First-principles data

With LDA, we obtain for CrB-type NiB a density of states within about 0.2 eV of the Fermi level of 0.275 states/eV per atom and a mean Fermi velocity of 4.654 10⁵ m/s.
With MACE-MPA-0 (machine-learned potential), we obtain for Ni2CuAl intermetallic (P4/mmm) a volume of 11.7 Å³/atom.